{"formula": "B replacing Si at the Σ5 (210) symmetric tilt boundary about [001] in fluorite-structured NiSi2", "case": "solute concentration at the boundary of 1 atom/1.30 nm²", "xc": "PBEsol", "remark": "not checked against measurements; the solute relaxes over 1 Å off that site", "segregation energy at the most stable site, relative to a substitutional site in bulk NiSi2 (negative = favorable segregation) [eV]": -0.90}